Computed values

We ran r2SCAN on tetragonal Ag2Sc (I4/mmm, tetragonal) and found that its net spin moment is 0.00 μB per atom.
We ran r2SCAN on hexagonal AlTi2Mg2B10 (P6/mmm, hexagonal) and found that its net spin moment is 0.00 μB per atom.
When cubic YOF (F-43m, cubic) is calculated with r2SCAN, the net spin moment is 0.00 μB per atom.
We ran r²SCAN+rVV10 on tetragonal LiCs2SbS4 (I-42m, tetragonal) and found that its net spin moment is 0.00 μB per atom.